DFT results

| Formula | Symmetry | Theory | Formation energy per atom [eV/atom] |
|---|---|---|---|
| Na2TiCl4 | Pbam | r2SCAN | -1.95 |
| cubic OsTa3 | Fm-3m, no. 225 | r2SCAN | -0.31 |